rhombohedral ordered CdS0.5Se0.5 (R-3m, #166) by SevenNet-l3i5 (machine-learned potential) => energy of formation -0.49 eV per atom
monoclinic Mo1 Re1 S4 (C2/m, #12) by PBE+D3(BJ) => energy of formation -0.71 eV per atom
In2CTe (R3m) by DFT-PBE => energy of formation 0.47 eV per atom
WMoN2 (P63/mmc) by DFT-PBE (remark: doubtful: it includes the strain energy of another functional's geometry) => energy of formation -0.44 eV per atom
ordered Sn0.5Ge0.5Sb2Te4, free-standing 2D crystal by PET-OMAD-S (machine-learned potential) => energy of formation -0.12 eV per atom
monoclinic Bi1 Sb1 Se1 Te2 (C2/m, #12), free-standing 2D crystal, layer count 1 by rSCAN (remark: doubtful: it includes the strain energy of another functional's geometry) => energy of formation -0.25 eV per atom
Mg4GaBi (R-3m) by PET-MAD-S 1.6 (machine-learned potential) => energy of formation -0.23 eV per atom
rhombohedral As1 Ge1 P1 Zn1 (R3m, #160) by DFT-PBEsol => energy of formation -0.13 eV per atom
hexagonal Nb1 Se2 (P63/mmc, #194) by PET-OMat-S (machine-learned potential) (remark: doubtful: it includes the strain energy of another functional's geometry) => energy of formation -0.82 eV per atom
orthorhombic ordered InP0.25Sb0.25As0.5 (Pmm2, #25) by PW91 (remark: doubtful: it includes the strain energy of another functional's geometry) => energy of formation -0.19 eV per atom
hexagonal S2 W1 (P63/mmc, #194), free-standing 2D crystal, layer count 1 by DFT (LDA) => energy of formation -1.00 eV per atom
GaAl3As2SbP (Pm) by DFT-PBEsol => energy of formation -0.33 eV per atom
monoclinic ordered NiGe0.5Si0.5 (P21/m, #11) by SevenNet-l3i5 (machine-learned potential) => energy of formation -0.41 eV per atom
rhombohedral N4 Sc1 Ti3 (R-3m, #166) by DFT-PBEsol => energy of formation -2.00 eV per atom
cubic ordered Cd0.5Mg0.5Ga2O4 (F-43m, #216) by DFT (LDA) => energy of formation -2.25 eV per atom
Ga6 S2 Se1 Te3, free-standing 2D crystal by MACE-MPA-0 (machine-learned potential) => energy of formation -0.48 eV per atom
monoclinic Cr2 Mo1 O12 Re1 (Pm, #6) by DFT-PBE (remark: doubtful: it includes the strain energy of another functional's geometry) => energy of formation -1.57 eV per atom
rhombohedral Bi1 Ge1 Sb1 Te4 (R3m, #160) by rev-vdW-DF2 => energy of formation -0.14 eV per atom
monoclinic In6 S1 Se5 (Cm, #8) by PBE+D3(BJ) => energy of formation -0.49 eV per atom
rhombohedral Bi7 Pt4 Sb1 (R3, #146) by vdW-DF-cx (remark: doubtful: it includes the strain energy of another functional's geometry) => energy of formation -0.18 eV per atom
monoclinic As3 Li4 P1 Se8 (Cm, #8) by PET-OMat-S (machine-learned potential) => energy of formation -0.54 eV per atom
monoclinic C3 Hf2 N3 Nb2 Zr2 (Pm, #6) by DFT-PBE (remark: doubtful: it includes the strain energy of another functional's geometry) => energy of formation -1.24 eV per atom
orthorhombic tridymite (SiO2) (C2221) by PBE+D3 (remark: doubtful: it includes the strain energy of another functional's geometry) => energy of formation -2.61 eV per atom [lab value: SiO2 (alpha, P3121): formation enthalpy = -910.94 kJ/mol, or -3.1471 eV/atom (298 K)]
Ga1 Se1, free-standing 2D crystal by TPSS (remark: doubtful: it includes the strain energy of another functional's geometry) => energy of formation -0.60 eV per atom